CmCr2B6 in #71; r2SCAN meta-GGA; CIE L* 74; color coordinate a* 1; b* value 2; colour coordinate C* (CIELAB) 2
Hf1 Rb3 S6 Y2 in #12; r²SCAN+rVV10; CIE L* 45; color coordinate a* 1; b* value -4; colour coordinate C* (CIELAB) 4
Co2 Rh1 Ta2 in #127; r2SCAN meta-GGA; CIE L* 77; color coordinate a* 3; b* value 0.00; colour coordinate C* (CIELAB) 3
Au1 Ge3 Sr1 in #107; r2SCAN meta-GGA; CIE L* 78; color coordinate a* 1; b* value -2; colour coordinate C* (CIELAB) 2
Mg1 Ni4 Zr1 in #216; r2SCAN meta-GGA; CIE L* 78; color coordinate a* 6; b* value 1; colour coordinate C* (CIELAB) 6
Ag1 Ga1 Sc1 Sn1 in #47; r2SCAN meta-GGA; CIE L* 83; color coordinate a* -3; b* value 2; colour coordinate C* (CIELAB) 3
Y2PtAu in P21/m; r2SCAN meta-GGA; CIE L* 74; color coordinate a* 8; b* value 7; colour coordinate C* (CIELAB) 10
ZrNb3C4 in R-3m; r2SCAN meta-GGA; CIE L* 66; color coordinate a* 7; b* value 4; colour coordinate C* (CIELAB) 8
Bi1 Cu1 Mg14 in #187; r2SCAN meta-GGA; CIE L* 94; color coordinate a* 0.00; b* value 0.00; colour coordinate C* (CIELAB) 0.00
Ni4 Y1 Zn2 in #139; r2SCAN meta-GGA; CIE L* 83; color coordinate a* -1; b* value 2; colour coordinate C* (CIELAB) 3
Au1 Sn2 Zn1 in #160; r2SCAN meta-GGA; CIE L* 88; color coordinate a* 2; b* value -3; colour coordinate C* (CIELAB) 3
hcp Eu in P63/mmc; r2SCAN meta-GGA; CIE L* 76; color coordinate a* 1; b* value 0.00; colour coordinate C* (CIELAB) 1
Ba2NiSbN in P4/mmm; r²SCAN+rVV10; CIE L* 68; color coordinate a* 7; b* value 5; colour coordinate C* (CIELAB) 8
LaNiIrGa2 in P4/nmm; r2SCAN meta-GGA; CIE L* 80; color coordinate a* -4; b* value 4; colour coordinate C* (CIELAB) 6
P1 Pd1 Sr1 in #194; r2SCAN meta-GGA; CIE L* 76; color coordinate a* 2; b* value 7; colour coordinate C* (CIELAB) 7
Au1 Pd3 Si4 Yb2 in #115; r2SCAN meta-GGA; CIE L* 78; color coordinate a* 3; b* value 12; colour coordinate C* (CIELAB) 12
Nb1 Pd12 Sc3 in #123; r2SCAN meta-GGA; CIE L* 80; color coordinate a* 1; b* value -5; colour coordinate C* (CIELAB) 5
Pd5Zn2In in Pbam; r2SCAN meta-GGA; CIE L* 84; color coordinate a* 1; b* value 6; colour coordinate C* (CIELAB) 6
Ba3 In3 Sn8 in #71; r2SCAN meta-GGA; CIE L* 83; color coordinate a* 1; b* value 2; colour coordinate C* (CIELAB) 2
VMo5 in Cmmm; r2SCAN meta-GGA; CIE L* 81; color coordinate a* -1; b* value 1; colour coordinate C* (CIELAB) 1
Ga3 Rh1 Ti4 in #123; r2SCAN meta-GGA; CIE L* 79; color coordinate a* 1; b* value 6; colour coordinate C* (CIELAB) 7
Ge1 Pt1 Sr1 in #109; r2SCAN meta-GGA; CIE L* 72; color coordinate a* 3; b* value -3; colour coordinate C* (CIELAB) 4
Ba2 F2 Sb3 Sr4 in #139; r²SCAN+rVV10; CIE L* 60; color coordinate a* -4; b* value -5; colour coordinate C* (CIELAB) 7
Cu2 Y1 Zn5 in #71; r2SCAN meta-GGA; CIE L* 86; color coordinate a* 3; b* value 12; colour coordinate C* (CIELAB) 12
Al1 V1 W1 in #63; r2SCAN meta-GGA; CIE L* 80; color coordinate a* 0.00; b* value 2; colour coordinate C* (CIELAB) 2
Ag1 Sn2 Te4 in #166; r²SCAN+rVV10; CIE L* 69; color coordinate a* 5; b* value -5; colour coordinate C* (CIELAB) 8
Ca2 Ir2 La3 in #12; r2SCAN meta-GGA; CIE L* 74; color coordinate a* 3; b* value 2; colour coordinate C* (CIELAB) 4
C2 Ga1 Mg1 Mn4 in #187; r2SCAN meta-GGA; CIE L* 76; color coordinate a* -4; b* value 2; colour coordinate C* (CIELAB) 5
Y4Pd3Sn in Pmm2; r2SCAN meta-GGA; CIE L* 75; color coordinate a* -1; b* value 5; colour coordinate C* (CIELAB) 5
Pt4 Si3 Ta1 Y2 in #115; r2SCAN meta-GGA; CIE L* 70; color coordinate a* 0.00; b* value -2; colour coordinate C* (CIELAB) 2
Al2 Pt9 Ti1 in #123; r2SCAN meta-GGA; CIE L* 83; color coordinate a* -2; b* value -1; colour coordinate C* (CIELAB) 2
Cu2 Pd1 Pt9 in #123; r2SCAN meta-GGA; CIE L* 89; color coordinate a* -1; b* value 4; colour coordinate C* (CIELAB) 4